Relaxed structures from a DFT study of these cases:
- tricarbonyl(trimethylenemethane)ruthenium adsorbed on a full inhibitor layer of 1,3-diisopropylimidazol-2-ylidene (bound by IiPr → C9H15N2* + ½ H2; 1.9 per nm²) on bare Ru(0001)
- the reaction Ru(tmm)(CO)3 → C7H5O3Ru* + H* (by C-H scission; Ru(tmm)(CO)3 = tricarbonyl(trimethylenemethane)ruthenium) at a full inhibitor layer of 1,3-diisopropylimidazol-2-ylidene (bound by IiPr → C9H15N2* + ½ H2; 1.9 per nm²) on bare Ru(0001)
- the reaction Ru(tmm)(CO)3 → Ru(tmm)(CO)2* + CO* (Ru(tmm)(CO)3 = tricarbonyl(trimethylenemethane)ruthenium) at a full inhibitor layer of 1,3-diisopropylimidazol-2-ylidene (bound by IiPr → C9H15N2* + ½ H2; 1.9 per nm²) on bare Ru(0001)
- tricarbonyl(trimethylenemethane)ruthenium adsorbed on a full inhibitor layer of 1,3-diisopropylimidazol-2-ylidene (bound by IiPr → C9H15N2* + ½ H2; 1.9 per nm²), less one molecule per cell, on bare Ru(0001)
- the reaction Ru(tmm)(CO)3 → Ru(tmm)(CO)2* + CO* (Ru(tmm)(CO)3 = tricarbonyl(trimethylenemethane)ruthenium) at a full inhibitor layer of 1,3-diisopropylimidazol-2-ylidene (bound by IiPr → C9H15N2* + ½ H2; 1.9 per nm²), less one molecule per cell, on bare Ru(0001)
- the reaction Ru(tmm)(CO)3 → C7H5O3Ru* + H* (by C-H scission; Ru(tmm)(CO)3 = tricarbonyl(trimethylenemethane)ruthenium) at a full inhibitor layer of 1,3-diisopropylimidazol-2-ylidene (bound by IiPr → C9H15N2* + ½ H2; 1.9 per nm²), less one molecule per cell, on bare Ru(0001)

They can include metastable forms and reference structures, such as a clean host or a free molecule. Learned potentials proposed many of the starting structures, and made any amorphous part.

A slab (C25H36N4O3Ru101), relaxed in r2SCAN+rVV10 with the first 50 atoms held:
169
Lattice="13.485 0 0 -6.7425 11.6784 0 0 0 25" pbc="T T F"
Ru 0 1.557 6
Ru 2.697 1.557 6
Ru 5.394 1.557 6
Ru 8.091 1.557 6
Ru 10.788 1.557 6
Ru -1.349 3.893 6
Ru 1.348 3.893 6
Ru 4.045 3.893 6
Ru 6.742 3.893 6
Ru 9.439 3.893 6
Ru -2.697 6.229 6
Ru 0 6.229 6
Ru 2.697 6.229 6
Ru 5.394 6.229 6
Ru 8.091 6.229 6
Ru -4.046 8.564 6
Ru -1.349 8.564 6
Ru 1.348 8.564 6
Ru 4.045 8.564 6
Ru 6.742 8.564 6
Ru -5.394 10.9 6
Ru -2.697 10.9 6
Ru 0 10.9 6
Ru 2.697 10.9 6
Ru 5.394 10.9 6
Ru 1.348 0.779 8.126
Ru 4.045 0.779 8.126
Ru 6.742 0.779 8.126
Ru 9.439 0.779 8.126
Ru 12.136 0.779 8.126
Ru 0 3.114 8.126
Ru 2.697 3.114 8.126
Ru 5.394 3.114 8.126
Ru 8.091 3.114 8.126
Ru 10.788 3.114 8.126
Ru -1.349 5.45 8.126
Ru 1.348 5.45 8.126
Ru 4.045 5.45 8.126
Ru 6.742 5.45 8.126
Ru 9.439 5.45 8.126
Ru -2.697 7.786 8.126
Ru 0 7.786 8.126
Ru 2.697 7.786 8.126
Ru 5.394 7.786 8.126
Ru 8.091 7.786 8.126
Ru -4.046 10.121 8.126
Ru -1.349 10.121 8.126
Ru 1.348 10.121 8.126
Ru 4.045 10.121 8.126
Ru 6.742 10.121 8.126
Ru 1.353 3.893 10.245
Ru 6.747 3.89 10.245
Ru -2.689 6.226 10.243
Ru 0.009 6.229 10.245
Ru 2.699 6.233 10.244
Ru 5.389 6.223 10.249
Ru 8.089 6.234 10.238
Ru -4.065 8.573 10.249
Ru -1.352 8.566 10.242
Ru 4.042 8.571 10.24
Ru 6.739 8.564 10.235
Ru -5.405 10.897 10.244
Ru -2.693 10.904 10.248
Ru 5.394 10.89 10.235
Ru 0.006 1.56 10.257
Ru 2.695 1.563 10.264
Ru 5.396 1.554 10.27
Ru 8.091 1.554 10.251
Ru 10.777 1.556 10.262
Ru -1.35 3.891 10.252
Ru 4.046 3.894 10.26
Ru 9.438 3.883 10.256
Ru 1.349 8.558 10.251
Ru -0.004 10.901 10.255
Ru 2.701 10.907 10.264
Ru 4.063 0.803 12.299
Ru 12.117 0.79 12.275
Ru -0.018 3.117 12.282
Ru 2.711 3.099 12.303
Ru 5.374 3.125 12.285
Ru 8.088 3.133 12.324
Ru 10.835 3.134 12.291
Ru -1.358 5.42 12.289
Ru 6.752 5.443 12.278
Ru 9.446 5.407 12.271
Ru 8.135 7.726 12.338
Ru -2.724 7.795 12.298
Ru -0.014 7.814 12.337
Ru 5.444 7.805 12.282
Ru -4.002 10.133 12.349
Ru -1.343 10.129 12.276
Ru 1.37 10.085 12.281
Ru 4.066 10.096 12.293
Ru 1.332 0.836 12.365
Ru 6.723 0.759 12.358
Ru 9.457 0.762 12.354
Ru 1.317 5.433 12.363
Ru 4.106 5.43 12.372
Ru 2.713 7.832 12.367
Ru 6.705 10.083 12.389
C 2.693 6.534 13.916
C -5.584 10.716 13.883
C -4.225 7.592 14.167
H -3.072 7.632 14.192
H 12.491 0.532 14.423
C 8.09 1.375 14.381
N 1.07 0.344 14.521
N 1.542 5.888 14.521
N 3.855 5.908 14.53
H 5.15 7.54 14.457
C 0.167 8.003 14.468
N -4.442 10.063 14.516
H -1.229 5.56 14.583
H 9.073 6.624 14.655
H 0.94 8.756 14.676
C 6.92 0.575 14.802
C 9.372 0.77 14.802
H 5.931 1.022 14.8
H 10.267 1.38 14.801
C 7.977 2.773 14.837
H 7.007 3.255 14.785
H 8.85 3.419 14.788
H 6.503 5.493 14.834
H 0.237 11.172 14.807
H 2.752 11.372 14.811
H -0.015 2.761 14.904
H -0.773 8.396 14.875
C -4.647 8.696 15.127
C -0.226 0.648 15.214
C 0.494 6.728 15.226
C 4.836 6.807 15.226
C 2.248 0.508 15.294
C 2.043 4.814 15.301
C 3.377 4.823 15.307
H 7.756 8.623 15.279
C -3.783 11.054 15.286
C -0.735 5.887 15.513
H 2.5 1.464 15.723
C -0.254 2.068 15.72
C 6.049 6.027 15.68
H -2.813 10.866 15.716
H 1.373 4.115 15.767
H 4.06 4.126 15.765
H 6.147 10.3 15.845
H 3.334 8.178 15.947
H -1.258 2.309 16.075
H -0.521 4.994 16.102
H -1.454 6.49 16.071
H 6.793 6.721 16.076
H 0.963 6.982 16.191
C 4.155 7.576 16.346
C 6.217 11.296 16.29
H -2.859 8.642 16.363
H 5.81 5.311 16.471
C -3.945 8.579 16.475
Ru 8.086 1.385 16.56
H 0.437 2.213 16.555
H 4.875 8.249 16.817
H 5.257 11.529 16.759
H -4.176 7.599 16.895
H 3.766 6.902 17.113
H -6.498 11.296 17.065
H -4.271 9.342 17.184
C 6.587 2.102 17.485
C 9.425 2.317 17.547
C 1.468 11.411 17.528
O 5.664 2.556 17.994
O 10.231 2.884 18.132
O 1.546 10.416 18.09

A slab (C25H36N4O3Ru101), relaxed in r2SCAN+rVV10 with the first 50 atoms held:
169
Lattice="13.485 0 0 -6.7425 11.6784 0 0 0 25" pbc="T T F"
Ru 0 1.557 6
Ru 2.697 1.557 6
Ru 5.394 1.557 6
Ru 8.091 1.557 6
Ru 10.788 1.557 6
Ru -1.349 3.893 6
Ru 1.348 3.893 6
Ru 4.045 3.893 6
Ru 6.742 3.893 6
Ru 9.439 3.893 6
Ru -2.697 6.229 6
Ru 0 6.229 6
Ru 2.697 6.229 6
Ru 5.394 6.229 6
Ru 8.091 6.229 6
Ru -4.046 8.564 6
Ru -1.349 8.564 6
Ru 1.348 8.564 6
Ru 4.045 8.564 6
Ru 6.742 8.564 6
Ru -5.394 10.9 6
Ru -2.697 10.9 6
Ru 0 10.9 6
Ru 2.697 10.9 6
Ru 5.394 10.9 6
Ru 1.348 0.779 8.126
Ru 4.045 0.779 8.126
Ru 6.742 0.779 8.126
Ru 9.439 0.779 8.126
Ru 12.136 0.779 8.126
Ru 0 3.114 8.126
Ru 2.697 3.114 8.126
Ru 5.394 3.114 8.126
Ru 8.091 3.114 8.126
Ru 10.788 3.114 8.126
Ru -1.349 5.45 8.126
Ru 1.348 5.45 8.126
Ru 4.045 5.45 8.126
Ru 6.742 5.45 8.126
Ru 9.439 5.45 8.126
Ru -2.697 7.786 8.126
Ru 0 7.786 8.126
Ru 2.697 7.786 8.126
Ru 5.394 7.786 8.126
Ru 8.091 7.786 8.126
Ru -4.046 10.121 8.126
Ru -1.349 10.121 8.126
Ru 1.348 10.121 8.126
Ru 4.045 10.121 8.126
Ru 6.742 10.121 8.126
Ru 5.4 1.576 10.231
Ru 8.097 1.571 10.215
Ru 10.782 1.569 10.249
Ru 1.359 3.886 10.247
Ru 6.758 3.875 10.248
Ru -2.684 6.223 10.246
Ru 0.01 6.232 10.246
Ru 2.699 6.241 10.245
Ru 5.388 6.224 10.25
Ru 8.081 6.223 10.238
Ru -4.061 8.576 10.248
Ru 6.735 8.558 10.222
Ru -2.712 10.898 10.248
Ru 5.395 10.887 10.238
Ru 0.011 1.559 10.253
Ru 2.684 1.567 10.266
Ru -1.356 3.898 10.254
Ru 4.039 3.89 10.252
Ru 9.429 3.873 10.262
Ru -1.354 8.56 10.252
Ru 1.346 8.562 10.253
Ru 4.051 8.562 10.252
Ru -5.403 10.894 10.254
Ru 0.015 10.91 10.267
Ru 2.701 10.893 10.25
Ru 4.069 0.822 12.283
Ru 9.496 0.764 12.347
Ru 12.136 0.804 12.259
Ru -0.019 3.113 12.275
Ru 2.707 3.104 12.301
Ru 5.421 3.138 12.287
Ru -1.323 5.442 12.285
Ru 1.321 5.424 12.349
Ru 6.731 5.436 12.277
Ru 9.431 5.453 12.309
Ru 8.134 7.727 12.324
Ru -2.737 7.783 12.297
Ru -0.013 7.803 12.331
Ru 2.704 7.79 12.349
Ru 5.461 7.78 12.278
Ru -1.339 10.123 12.286
Ru 1.354 10.104 12.311
Ru 4.071 10.081 12.331
Ru 6.657 0.739 12.368
Ru 1.32 0.831 12.38
Ru 10.853 3.092 12.364
Ru 4.099 5.42 12.359
Ru -4.042 10.124 12.36
Ru 6.72 10.076 12.363
Ru 8.082 3.06 12.491
C 9.421 3.92 13.737
C 2.682 6.51 13.925
C -5.651 10.695 13.912
C 5.441 0.104 14.041
C 2.821 11.408 14.078
H 4.4 0.57 14.156
C -4.251 7.586 14.168
H -3.105 7.687 14.21
H -1.469 10.666 14.206
H 12.368 0.486 14.342
H 5.175 7.468 14.444
N 0.96 0.319 14.543
H -1.262 5.48 14.478
N 1.532 5.838 14.506
N 3.84 5.867 14.521
C 0.153 7.932 14.463
O 3.535 10.509 14.511
Ru 8.185 1.075 14.581
H 9.084 6.61 14.644
N -4.542 10.048 14.597
H 0.95 8.654 14.672
H -0.092 2.739 14.814
H 6.442 5.306 14.826
H 5.76 2.673 14.943
O 9.635 4.216 14.888
H -0.773 8.339 14.884
C -4.745 8.649 15.136
C 6.206 0.577 15.233
C 13.105 0.637 15.158
C 0.451 6.642 15.198
C 4.851 6.738 15.212
H 7.654 8.549 15.236
C 2.032 4.751 15.267
C 3.366 4.768 15.279
C 2.051 0.462 15.432
C -0.782 5.791 15.424
C 6.306 1.953 15.547
C -3.991 11.007 15.48
C -0.435 2.073 15.617
C 6.046 5.918 15.649
H 0.378 10.337 15.645
H 1.361 4.041 15.716
H 4.052 4.069 15.729
H 5.991 10.307 15.842
H 2.241 1.397 15.932
H 12.019 2.343 15.851
C 0.366 11.385 15.918
C 9.178 1.67 16.027
H -0.59 4.88 15.991
H -1.524 6.373 15.972
H 6.841 6.585 15.982
H 3.404 8.156 15.958
H -3.088 10.805 16.029
H 0.884 6.873 16.186
C 4.2 7.516 16.343
C 6.02 11.319 16.25
H 0.168 2.23 16.516
H 5.803 5.256 16.485
C -4.104 8.479 16.51
H -3.016 8.579 16.457
H 6.562 2.254 16.555
H 5.032 11.549 16.65
H 4.945 8.157 16.82
H 9.164 7.469 16.859
O 9.792 1.969 16.962
H 0.61 11.597 16.953
H 3.795 6.841 17.102
H 6.747 11.368 17.065
H -4.49 9.188 17.246

A slab (C25H36N4O3Ru101), relaxed in r2SCAN+rVV10 with the first 50 atoms held:
169
Lattice="13.485 0 0 -6.7425 11.6784 0 0 0 25" pbc="T T F"
Ru 0 1.557 6
Ru 2.697 1.557 6
Ru 5.394 1.557 6
Ru 8.091 1.557 6
Ru 10.788 1.557 6
Ru -1.349 3.893 6
Ru 1.348 3.893 6
Ru 4.045 3.893 6
Ru 6.742 3.893 6
Ru 9.439 3.893 6
Ru -2.697 6.229 6
Ru 0 6.229 6
Ru 2.697 6.229 6
Ru 5.394 6.229 6
Ru 8.091 6.229 6
Ru -4.046 8.564 6
Ru -1.349 8.564 6
Ru 1.348 8.564 6
Ru 4.045 8.564 6
Ru 6.742 8.564 6
Ru -5.394 10.9 6
Ru -2.697 10.9 6
Ru 0 10.9 6
Ru 2.697 10.9 6
Ru 5.394 10.9 6
Ru 1.348 0.779 8.126
Ru 4.045 0.779 8.126
Ru 6.742 0.779 8.126
Ru 9.439 0.779 8.126
Ru 12.136 0.779 8.126
Ru 0 3.114 8.126
Ru 2.697 3.114 8.126
Ru 5.394 3.114 8.126
Ru 8.091 3.114 8.126
Ru 10.788 3.114 8.126
Ru -1.349 5.45 8.126
Ru 1.348 5.45 8.126
Ru 4.045 5.45 8.126
Ru 6.742 5.45 8.126
Ru 9.439 5.45 8.126
Ru -2.697 7.786 8.126
Ru 0 7.786 8.126
Ru 2.697 7.786 8.126
Ru 5.394 7.786 8.126
Ru 8.091 7.786 8.126
Ru -4.046 10.121 8.126
Ru -1.349 10.121 8.126
Ru 1.348 10.121 8.126
Ru 4.045 10.121 8.126
Ru 6.742 10.121 8.126
Ru 0.01 1.56 10.248
Ru 2.691 1.568 10.24
Ru 5.387 1.57 10.243
Ru 8.104 1.561 10.196
Ru 10.78 1.564 10.248
Ru 1.347 3.894 10.24
Ru 6.761 3.88 10.246
Ru 0.01 6.228 10.246
Ru 2.698 6.239 10.246
Ru 8.087 6.224 10.236
Ru -1.352 8.556 10.247
Ru 1.347 8.559 10.248
Ru 6.738 8.557 10.22
Ru 0.017 10.903 10.244
Ru 5.396 10.886 10.245
Ru -1.349 3.891 10.25
Ru 4.036 3.89 10.265
Ru 9.431 3.871 10.253
Ru -2.69 6.228 10.255
Ru 5.396 6.227 10.255
Ru -4.06 8.577 10.252
Ru 4.053 8.564 10.253
Ru -5.401 10.897 10.255
Ru -2.716 10.914 10.25
Ru 2.706 10.905 10.26
Ru 6.71 0.735 12.31
Ru 12.144 0.801 12.262
Ru -0.016 3.108 12.273
Ru 2.702 3.104 12.309
Ru 10.84 3.119 12.297
Ru 5.408 3.164 12.301
Ru -1.349 5.419 12.287
Ru 6.73 5.444 12.281
Ru 9.456 5.426 12.267
Ru 8.144 7.733 12.332
Ru -2.728 7.784 12.291
Ru -0.01 7.8 12.328
Ru 2.698 7.793 12.347
Ru 5.462 7.788 12.276
Ru -1.332 10.145 12.285
Ru 1.363 10.094 12.301
Ru 4.068 10.085 12.336
Ru 1.33 0.825 12.358
Ru 4.133 0.784 12.424
Ru 9.499 0.785 12.379
Ru 1.32 5.421 12.353
Ru 4.101 5.438 12.361
Ru -4.042 10.128 12.359
Ru 6.728 10.072 12.365
Ru 8.125 3.109 12.554
H 4.002 2.333 13.391
C 5.443 0.07 13.854
C 2.657 6.518 13.924
C -5.62 10.693 13.904
H -1.428 10.584 14.064
C 2.774 11.439 14.088
C -4.229 7.584 14.165
H -3.082 7.669 14.203
H 12.411 0.491 14.348
C 8.44 3.775 14.255
H 5.101 7.553 14.447
N 1.006 0.322 14.524
H -1.265 5.46 14.511
N 1.518 5.838 14.513
N 3.821 5.908 14.533
C 0.134 7.922 14.46
O 3.466 10.534 14.537
Ru 8.099 1.103 14.617
H 9.09 6.609 14.64
N -4.503 10.049 14.575
H 0.929 8.647 14.667
H -0.07 2.742 14.832
H 6.405 5.439 14.85
H 5.67 2.649 14.939
H -0.794 8.328 14.872
C 6.068 0.522 15.11
C -4.704 8.658 15.133
C -0.327 0.632 15.157
C 0.44 6.641 15.204
C 4.795 6.823 15.222
H 7.697 8.563 15.247
O 8.664 4.35 15.256
C 2.035 4.772 15.294
C 3.367 4.817 15.312
C 2.121 0.474 15.385
C -3.919 11.021 15.423
C 6.172 1.879 15.517
C -0.787 5.788 15.452
H 0.294 10.296 15.511
C -0.38 2.061 15.635
C 6.004 6.04 15.673
H 2.339 1.421 15.85
H 1.374 4.059 15.752
H 4.064 4.138 15.774
H 6.044 10.295 15.819
C 0.229 11.332 15.815
H 12.079 2.311 15.907
H 3.295 8.203 15.938
H -2.992 10.828 15.934
H -0.581 4.889 16.033
H -1.526 6.377 15.998
H 6.789 6.723 16
C 9.108 1.58 16.095
H 0.879 6.885 16.186
C 6.084 11.301 16.242
C 4.109 7.595 16.336
H -2.959 8.594 16.431
H 0.25 2.212 16.517
H 5.78 5.375 16.51
C -4.047 8.502 16.499
H 6.356 2.096 16.563
H 5.104 11.531 16.66
H 4.829 8.267 16.807
H -4.27 7.5 16.867
H 0.398 11.513 16.872
O 9.762 1.845 17.012
H 6.825 11.334 17.045
H 3.723 6.917 17.102
H -4.417 9.227 17.227
